Formula  Symmetry  Method  Calculated VBM–CBM gap [eV]
monoclinic Pu2CdKBr8  #10  HSE  0.10